{"compound": "bare monoclinic HfO2(001)", "system": "etch step Cl2(g) → Cl (on 1 Hf and 1 O) + Cl (on 2 Hf) (Cl2 breaking its Cl-Cl bond), 1.06 nm² cell", "method": "RPBE//r2SCAN+rVV10", "remark": "not checked against measurements; a barrierless path may exist; a higher saddle may lie on the way; the saddle covers only a later part of the step; the saddle covers only part of the step; the saddle may be that of another motion; the surface is metastable, as it has a lower form", "reverse barrier [eV]": 0.20}
{"compound": "Cl_O in a-InGaZnO₄", "system": "O site, bond lengths before defect formation: 1.86 Å to Ga, 1.97 Å to Zn, 2.21 Å to In, ε_F at CBM, vs. ½Cl₂ and ½O₂", "method": "r2SCAN", "remark": "a learned potential made the glass; not checked against measurements; one site in one model", "formation energy (charge +1) [eV]": 1.95}
{"compound": "polar orthorhombic (Pca21) Hf₀.₅Zr₀.₅O₂ with Ge on 6.25% of the cation sites", "system": "+2% biaxially strained (001) film, disorder represented by a single Hf₁₅Zr₁₅Ge₂O₆₄ SQS, concerted polarization flip, polar and spacer layers exchanging roles", "method": "r2SCAN+rVV10", "mean travel of the anions relative to the cations [Å]": 0.409, "effective charge of an anion over its travel [e]": -1.84}
{"compound": "free-standing (100) slab of antipolar orthorhombic (Pbca) ZrO₂ with 6 cation layers", "system": "indexed in a 10.1 × 5.3 × 5.1 Å basis, double-sided HCl adsorption, 2 per side per 27 Å² cell", "method": "one-shot HSE06 on r2SCAN+rVV10 orbitals and geometries", "remark": "not checked against measurements; sensitive to the arrangement of H; the k-mesh can miss a band edge", "electron affinity (from the bulk band edge, mean of both faces) [eV]": 4.04}
{"compound": "N on O's site in amorphous In-Ga-Zn oxide (In:Ga:Zn = 2:1:1)", "system": "at an O site originally bonded to Ga at 1.86 Å, Ga at 1.88 Å, Zn at 2.10 Å, In at 2.14 Å, Fermi level at the conduction band minimum, against ½N2 and ½O2", "method": "HSE06 (relaxed in HSE06)", "remark": "a learned potential made the glass; not checked against measurements, and a related check on crystals missed; one site in one model", "formation energy (charge +1) [eV]": 5.49, "formation energy (charge 0) [eV]": 5.00, "formation energy (charge -1) [eV]": 3.56}
{"compound": "pristine Mo(110)", "system": "tetrakis(dimethylamido)molybdenum adsorbed on a full inhibitor layer of (dimethylamino)trimethylsilane (bound by SiMe3(NMe2) → SiC5H14N* + ½ H2; 2.0 per nm²), 1.54 nm² supercell, gas pressure 10 Pa", "method": "transition-state theory on rev-vdW-DF2//r2SCAN+rVV10", "remark": "not checked against measurements; with estimated vibrations", "log10 of the equilibrium fractional coverage by the intact molecule, ignoring reactions (250 °C)": -10.4}
{"compound": "the aqueous cleavage of the Si-H bond of SiH(SiH3)2-H (a cluster model of silicon) by F⁻", "system": "1 further explicit water, etchant at 1 mol/L, associative path", "method": "r2SCAN-D4/SMD//B3LYP-D4", "remark": "this method missed its lab check; with so few waters the separated reactants lie too high, so the etchant seems too reactive", "Gibbs energy of the reactant complex relative to the separated reactants (25 °C) [kJ/mol]": 17.0, "Gibbs energy of the first transition state relative to the separated reactants (Si-F forms, 25 °C) [kJ/mol]": 24.7, "Gibbs energy of the intermediate relative to the separated reactants (adduct, 25 °C) [kJ/mol]": 9.4, "Gibbs energy of the second transition state relative to the separated reactants (Si-H breaks and H transfer, 25 °C) [kJ/mol]": 66.1, "Gibbs energy of the product complex relative to the separated reactants (25 °C) [kJ/mol]": -36.4}
{"compound": "H-transfer step from adsorbed BH₂Cl to the Cu(111) surface, BH₂Cl* → BHCl* + H*", "method": "r2SCAN+rVV10//rev-vdW-DF2", "remark": "not checked against measurements", "reaction energy (each species adsorbed separately) [eV]": 0.30}
{"compound": "scandium-doped ZrO₂ in the polar Pca2_1 phase, Sc on 6.25% of cation sites with compensating V_O on 1.56% of O sites", "system": "(001) film, -3% biaxial strain, Zr₃₀Sc₂O₆₃ SQS cell, homogeneous polarization switching via the tetragonal phase", "method": "r2SCAN+rVV10", "remark": "not checked against measurements", "switching barrier [meV per formula unit]": 32.3, "energy of the reversed state relative to the start, with the dopants left in place [meV per formula unit]": 5.4, "spontaneous polarization (half the charge switched along c) [μC/cm²]": 58.9}
{"compound": "Σ13 (320)[001] symmetric tilt grain boundary in diamond-cubic C", "method": "r2SCAN", "shortest C-C distance [Å]": 1.47}
{"compound": "TiSi₂", "space_group": "Cmcm", "system": "Hᵢ diffusion, direction of maximum diffusivity [100], in H₂ at 1 bar, extrapolated from infinite dilution, quantum tunneling and compound phases not considered", "method": "r2SCAN + harmonic transition-state theory", "remark": "not checked against measurements", "log10 of the permeability in atoms/(m s) (100 °C)": 0.1, "log10 of the permeability in atoms/(m s) (400 °C)": 8.7, "log10 of the permeability in atoms/(m s) (800 °C)": 12.6}
{"compound": "H–Si(100)(2×1) with one Si–H bond per dimer atom", "system": "Cl atom (in BCl2; bonded to B; one of 2 alike) of the adsorbed product of the step Si-H* + BCl3 → Si-BCl2* + HCl, adsorbed at a surface density of 0.85 × 10¹⁴ per cm²", "method": "PBEsol ΔSCF on r2SCAN+rVV10 geometries", "remark": "its lab check passed, but had no case like this; the product may have lower forms", "core-level Cl 2p3/2 binding energy (from the vacuum level of the adsorbate-free surface, calibrated to one measured line) [eV]": 204.65}